Compound & System & Method & Remark & E$_⊥$ in the film (normal to the film plane, negative if opposing P) [MV/cm] \\
\hline
shorted ferroelectric capacitor with P4mm PbZr$_{0.5}$Ti$_{0.5}$O$_3$(001) meeting the terminal Ir plane of IrAl(001) at both interfaces & 17 cation planes thick, ending in PbO, ordered alloy, CsCl-type IrAl strained to fit the film, abrupt single-domain model & LDA on r2SCAN+rVV10 geometries & not checked against measurements; the electrode is strained by up to 5.7% & 0.0 \\
short-circuited MoN(0001)/Hf$_{0.5}$Zr$_{0.5}$O$_2$(001)/MoN(0001) capacitor with a polar Pca2_1 film and Mo-terminated electrodes & 8 cation planes thick, ordered alloy, NiAs-type MoN strained to fit the film, abrupt single-domain model, polarization counted from cubic fluorite & TASK on r2SCAN+rVV10 geometries & not checked against measurements; the electrode is strained by up to 8.1% & 5.8 \\
T-phase (P4mm) KNbO$_3$ (001) layer between two grounded Ir (001) contacts & 16 cation planes thick, ending in NbO2 below and KO above, fcc Ir strained to fit the film, abrupt single-domain model, polarized toward the top interface, reached by spontaneous reversal from the opposite polarity & PBEsol on r2SCAN+rVV10 geometries & not checked against measurements; sensitive to the k-mesh; a band edge is near the Fermi level in r2SCAN+rVV10, so carriers may spill into the film & -0.9 \\
TaC/ZnO/TaC stack in short circuit ((0001)-oriented wurtzite film, C-terminated (111) electrodes) & 8 cation planes thick, rock-salt TaC strained to fit the film, abrupt single-domain model & RPBE on r2SCAN+rVV10 geometries & not checked against measurements; carriers spilled into the film in r2SCAN+rVV10, so barriers and fields reflect a pinned band edge, not the interface & 9.0 \\
a shorted capacitor of tetragonal (P4mm) PbTiO3 (001) between Ir(001) electrodes & 16 cation planes thick, ending in TiO2 below and PbO above, fcc Ir strained to fit the film, abrupt single-domain model, polarized away from the top interface & TASK on r2SCAN+rVV10 geometries & not checked against measurements; carriers spilled into the film in r2SCAN+rVV10, so barriers and fields reflect a pinned band edge, not the interface & -4.7 \\
a shorted capacitor of polar (Pca21) Hf0.5Zr0.5O2 (001) between W(110) electrodes & 8 cation planes thick, ordered alloy, bcc W strained to fit the film, abrupt single-domain model, polarization counted from cubic fluorite, with Ru in place of the metal of the electrode's first plane at its top interface, polarized away from the top interface & TASK on r2SCAN+rVV10 geometries & not checked against measurements & 0.6 \\
polar orthorhombic Hf$_{0.5}$Zr$_{0.5}$O$_2$(111) thin film (space group Pca2_1) with platinum (111) top and bottom electrodes shorted together & 6 cation planes thick, ordered alloy, fcc Pt strained to fit the film, abrupt single-domain model, polarization counted from cubic fluorite, with 1/2 O removed and 1/2 N added for each outermost cation at its top interface, polarized away from the top interface & PBEsol on r2SCAN+rVV10 geometries & not checked against measurements & 1.5 \\
short-circuited capacitor of tetragonal P4mm BaTiO$_3$ (001) between a SrO-terminated SrRuO$_3$(001) bottom electrode and an Ir(001) top electrode & 17 cation planes thick, ending in TiO2, cubic perovskite SrRuO3 and fcc Ir strained to fit the film, abrupt single-domain model, polarized away from the top interface, reached by spontaneous reversal from the opposite polarity & PBEsol on r2SCAN+rVV10 geometries & not checked against measurements; sensitive to spin; a band edge is near the Fermi level in r2SCAN+rVV10, so carriers may spill into the film & -0.9 \\
polar orthorhombic HfO$_2$(111) thin film (space group Pca2_1) with vanadium (111) top and bottom electrodes shorted together & 6 cation planes thick, bcc V strained to fit the film, abrupt single-domain model, polarization counted from cubic fluorite & r2SCAN+rVV10 & not checked against measurements; an electrode reconstructed & 1.2 \\
short-circuited Mo(110)/Hf$_{0.5}$Zr$_{0.5}$O$_2$(001)/Mo(110) capacitor with a polar Pca2_1 film & 8 cation planes thick, ordered alloy, bcc Mo strained to fit the film, single domain, polarization counted from cubic fluorite, with Sn in place of all the outermost cations at its top interface, polarized away from the top interface & PBEsol on r2SCAN+rVV10 geometries & not checked against measurements; an interface reacted & -4.8 \\
a shorted capacitor of wurtzite Al0.67Sc0.33N (0001) between Pt(111) electrodes & 8 cation planes thick, ordered alloy with zigzag chains of the rarer cation, fcc Pt strained to fit the film, single domain, with 1/3 F added for each outermost cation at its top interface, polarized away from the top interface & r2SCAN+rVV10 & not checked against measurements; an interface reacted & 0.8 \\
a shorted capacitor of polar (Pca21) HfO2 (111) between Ru(0001) electrodes & 6 cation planes thick, hcp Ru strained to fit the film, abrupt single-domain model, polarization counted from cubic fluorite, with 1/2 O removed and 1/2 F added for each outermost cation at its top interface, polarized toward the top interface & r2SCAN+rVV10 & not checked against measurements & 0.9 \\
a shorted capacitor of polar (Pca21) Hf0.5Zr0.5O2 (001) between N-ended NbN(111) electrodes & 8 cation planes thick, ordered alloy, rock-salt NbN strained to fit the film, abrupt single-domain model, polarization counted from cubic fluorite & LDA on r2SCAN+rVV10 geometries & not checked against measurements; an electrode reconstructed & 9.3 \\
short-circuited metal-ferroelectric-metal capacitor of P4mm PbTiO$_3$(001) with RuO$_2$-terminated SrRuO$_3$(001) as the metal & 17 cation planes thick, ending in PbO, cubic perovskite SrRuO3 strained to fit the film, abrupt single-domain model, with Ca in place of all the outermost cations at its top interface, polarized toward the top interface & r2SCAN+rVV10 & not checked against measurements; sensitive to spin; a band edge is near the Fermi level in r2SCAN+rVV10, so carriers may spill into the film & -4.0 \\
short-circuited capacitor of tetragonal P4mm PbTiO$_3$ (001) between a SrO-terminated SrRuO$_3$(001) bottom electrode and an Al(001) top electrode & 17 cation planes thick, ending in TiO2, cubic perovskite SrRuO3 and fcc Al strained to fit the film, abrupt single-domain model, polarized away from the top interface & TASK on r2SCAN+rVV10 geometries & not checked against measurements; an electrode reconstructed; carriers spilled into the film in r2SCAN+rVV10, so barriers and fields reflect a pinned band edge, not the interface & -0.1 \\
short-circuited Mo(110)/HfO$_2$(001)/Mo(110) capacitor with a polar Pca2_1 film & 8 cation planes thick, bcc Mo strained to fit the film, abrupt single-domain model, polarization counted from cubic fluorite, with 1 O removed for each outermost cation at its top interface, polarized away from the top interface & TASK on r2SCAN+rVV10 geometries & not checked against measurements & 4.5 \\
a shorted capacitor of wurtzite Zn0.67Mg0.33O (0001) between Ni-ended NiAl(001) electrodes & 8 cation planes thick, ordered alloy with zigzag chains of the rarer cation, CsCl-type NiAl strained to fit the film, abrupt single-domain model & PBEsol on r2SCAN+rVV10 geometries & not checked against measurements; a band edge is near the Fermi level in r2SCAN+rVV10, so carriers may spill into the film & 2.2 \\
short-circuited Ru(0001)/ZrO$_2$(111)/Ru(0001) capacitor with a polar Pca2_1 film & 6 cation planes thick, hcp Ru strained to fit the film, abrupt single-domain model, polarization counted from cubic fluorite, with 1/2 O removed and 1/2 F added for each outermost cation at its top interface, polarized away from the top interface & TASK on r2SCAN+rVV10 geometries & not checked against measurements & 3.3 \\
short-circuited Mo(110)/ZrO$_2$(001)/Mo(110) capacitor with a polar Pca2_1 film & 8 cation planes thick, bcc Mo strained to fit the film, abrupt single-domain model, polarization counted from cubic fluorite, with 1/2 O removed for each outermost cation at its top interface, polarized toward the top interface & TASK on r2SCAN+rVV10 geometries & not checked against measurements & -2.3 \\
shorted capacitor of tetragonal (P4mm) PbZr0.5Ti0.5O3 (001) between Ru(0001) electrodes & 11 cation planes thick, ending in (Zr,Ti)O2, ordered alloy, hcp Ru strained to fit the film, abrupt single-domain model & TASK on r2SCAN+rVV10 geometries & not checked against measurements & -1.6 \\
ferroelectric orthorhombic (Pca2_1) HfO$_2$ (001) film sandwiched between short-circuited NiO$_2$-terminated LaNiO$_3$(001) electrodes & 8 cation planes thick, cubic perovskite LaNiO3 strained to fit the film, abrupt single-domain model, polarization counted from cubic fluorite & self-consistent HSE06 on r2SCAN+rVV10 geometries & not checked against measurements; the electrode is strained by up to 6.6%; an electrode reconstructed; sensitive to spin; a band edge is near the Fermi level in r2SCAN+rVV10, so carriers may spill into the film; a hybrid is unreliable in the metal & -1.5 \\
Ru(0001)/w-Al$_{0.67}$Sc$_{0.33}$N(0001)/Ru(0001) junction in short circuit & 8 cation planes thick, ordered alloy with zigzag chains of the rarer cation, hcp Ru strained to fit the film, abrupt single-domain model, with 1 N added for each outermost cation at its top interface, polarized away from the top interface & RPBE on r2SCAN+rVV10 geometries & not checked against measurements & -4.7 \\
tetragonal-phase (P4mm) BaTiO$_3$ (001) capacitor with a SrO-ended SrRuO$_3$(001) lower electrode and a SrO-ended SrVO$_3$(001) upper electrode, shorted & 17 cation planes thick, ending in TiO2, cubic perovskite SrRuO3 and cubic perovskite SrVO3 strained to fit the film, abrupt single-domain model, polarized away from the top interface & PBEsol on r2SCAN+rVV10 geometries & not checked against measurements; sensitive to spin; a band edge is near the Fermi level in r2SCAN+rVV10, so carriers may spill into the film & -1.1 \\
wurtzite Zn$_{0.67}$Mg$_{0.33}$O(0001) capacitor with short-circuited Cu(111) electrodes & 8 cation planes thick, ordered alloy with zigzag chains of the rarer cation, fcc Cu strained to fit the film, abrupt single-domain model & RPBE on r2SCAN+rVV10 geometries & not checked against measurements; a band edge is near the Fermi level in r2SCAN+rVV10, so carriers may spill into the film & 1.7 \\
shorted capacitor of wurtzite Al0.67Sc0.33N (0001) on Mo(110) and under Ti-ended TiN(111) & 8 cation planes thick, ordered alloy with zigzag chains of the rarer cation, bcc Mo and rock-salt TiN strained to fit the film, abrupt single-domain model, polarized toward the top interface & TASK on r2SCAN+rVV10 geometries & not checked against measurements; the top electrode is strained by up to 5.6% & 4.0 \\
short-circuited TiN(111)/Hf$_{0.5}$Zr$_{0.5}$O$_2$(001)/TiN(111) capacitor with a polar Pca2_1 film and Ti-terminated electrodes & 8 cation planes thick, ordered alloy, rock-salt TiN strained to fit the film, abrupt single-domain model, polarization counted from cubic fluorite, with 1/2 H added for each outermost cation at its top interface, polarized toward the top interface & TASK on r2SCAN+rVV10 geometries & not checked against measurements & 2.8 \\
T-phase (P4mm) BaTiO$_3$ (001) layer between two grounded Pt (001) contacts & 17 cation planes thick, ending in TiO2, fcc Pt strained to fit the film, abrupt single-domain model, with Al in place of all the outermost cations at its top interface, polarized toward the top interface & PBEsol on r2SCAN+rVV10 geometries & not checked against measurements; carriers spilled into the film in r2SCAN+rVV10, so barriers and fields reflect a pinned band edge, not the interface & -1.5 \\
TiN/AlN/TiN stack in short circuit ((0001)-oriented wurtzite film, Ti-terminated (111) electrodes) & 8 cation planes thick, rock-salt TiN strained to fit the film, abrupt single-domain model, with 1/3 N removed for each outermost cation at its top interface, polarized toward the top interface & PBEsol on r2SCAN+rVV10 geometries & not checked against measurements; sensitive to spin & -1.8 \\
a shorted capacitor of tetragonal (P4mm) BaTiO3 (001) between Ru(0001) electrodes & 11 cation planes thick, ending in BaO, hcp Ru strained to fit the film, single domain & RPBE on r2SCAN+rVV10 geometries & not checked against measurements; an interface reacted & 0.5 \\
TiC(110)/w-AlN(0001)/TiC(110) heterostructure under short-circuit boundary conditions & 8 cation planes thick, rock-salt TiC strained to fit the film, single domain & r2SCAN+rVV10 & not checked against measurements; an electrode reconstructed; an interface reacted & -2.4 \\
Co(0001)/w-Al$_{0.75}$Y$_{0.25}$N(0001)/Co(0001) junction in short circuit & 8 cation planes thick, ordered alloy with zigzag chains of the rarer cation, hcp Co strained to fit the film, abrupt single-domain model & r2SCAN+rVV10 & not checked against measurements & 1.6 \\
T-phase (P4mm) PbZr$_{0.5}$Ti$_{0.5}$O$_3$ (001) layer between two grounded Au (001) contacts & 16 cation planes thick, ending in (Zr,Ti)O2 below and PbO above, ordered alloy, fcc Au strained to fit the film, abrupt single-domain model, polarized toward the top interface & RPBE on r2SCAN+rVV10 geometries & not checked against measurements; sensitive to the k-mesh & -3.3 \\